Computed values

We ran r2SCAN+rVV10//rev-vdW-DF2 on SiHCl3* → SiCl3* + H* on N-precovered, Si-terminated Mo3Si(110) (11.8 N/nm²) (slab cell with a surface area of 1.35 nm²) (remark: the same calculation in rev-vdW-DF2 missed its lab check on clean surfaces' barriers; the layer has a lower arrangement that the search missed; the surface itself rearranges; counts from the reactant's rearranged layer; may include a further rebuilding of the surface; it binds differently on the clean surface; the clean surface's value is doubtful) and found that its transition-state destabilization relative to the clean surface, both energies referenced to the gas (positive = less stable) is 0.56 eV. We ran r2SCAN+rVV10 on a single Ti adatom on Pt(100) (remark: this method missed its lab check on metal adatoms; one such structure, met by chance) and found that its E_ads relative to the isolated atom, incorporated or surface-restructured configuration is -7.821 eV. We ran r2SCAN+rVV10 on polar orthorhombic (Pca21) Hf0.5Zr0.5O2 with Y on 6.25% of the cation sites and Cl on 3.12% of the anion sites (mechanically free, single Hf15Zr15Y2O62Cl2 SQS, monodomain, long axis as 1, polarization as 3, sign of P taken from the fluorite reference) (remark: not checked against measurements) and found that its d33 piezoelectric coefficient is -2.9 pm/V, its d31 piezoelectric coefficient is -2.4 pm/V, its d32 piezoelectric coefficient is -2.9 pm/V, its d15 piezoelectric coefficient is -2.6 pm/V, its d24 piezoelectric coefficient is 6.7 pm/V and its d33,f of a substrate-clamped film along the c axis is -4.56 pm/V. When aqueous-phase scission of the tin–oxygen bond in Sn(OH)3-OSn(OH)3 (a molecular model for SnO2) by HF (4 additional explicit H₂O, etchant at 1 mol L⁻¹, path starting with binding of the new group at the metal center) is calculated with PBE0-D3(BJ)/SMD//B3LYP-D4 (remark: this method missed its lab check; includes the metal's uptake of water; the metal may hold too few waters; forms with a further bridge, which can be much lower, were left out), the relative Gibbs energy of the post-reaction complex (25 °C, separated reactants as zero) is -89.9 kJ mol⁻¹. We ran rev-vdW-DF2 on dissociation of adsorbed cyclo[CCH(O)CH2CH2CCHCH2CH2] into cyclo[CCCH2CH2CCH(O)CH2CH2]* and H* on Ir(100) and found that its r(C···H) of the scissile bond in the transition structure is 1.49 Å, its abs(ν_imag) at the TS, rigid slab is 745 1/cm, its net QTAIM charge on the adsorbate in the transition state is -0.84 e and its zero-point energy contribution to the forward activation barrier is -0.14 eV. We ran DFT-r2SCAN on an O atom (bonded to 2 In and 2 Zn at 1.94 to 2.27 Å) in amorphous In-Ga-Zn oxide (In:Ga:Zn = 2:1:3) (defect-free, quenched sample 4) (remark: such values missed their lab check; a learned potential made the glass; the sign means little, as η is near 1) and found that its nuclear quadrupole coupling constant C_Q of ¹⁷O is -2.52 MHz and its electric field gradient asymmetry parameter is 0.98. When a Ga atom (neighbours O at 1.79, 1.84 and 1.91 Å; H at 1.61 Å; nearest metal Ga at 2.82 Å; 1.61 Å from the defect) at an O vacancy holding one H (charge +1; as H on metal; the missing O was bonded to 1 In and 2 Ga; nearest metals Ga at 1.9 Å, In at 2.1 Å, Ga at 2.4 Å, Zn at 2.8 Å and In at 3.6 Å) in amorphous In-Ga-Zn oxide (In:Ga:Zn = 1:2:1) is calculated with LAK on r2SCAN geometries (remark: such values missed their lab check; a learned potential made the glass), the C_Q (e²qQ/h) of ⁷¹Ga is 20.0 MHz and the electric field gradient asymmetry parameter is 0.78. We ran LC-ωPBE-D3(BJ)/SMD//B3LYP-D4 on HF + ZrF3(NH2) → NH3 + ZrF4 (in water) (solutes in molecular (undissociated) form, 1 M in pure water, implicit solvation only) (remark: checked against only a few measurements; the continuum hydrates HF too weakly) and found that its free energy of reaction ΔGr (T = 25 °C) is -118.8 kJ mol⁻¹.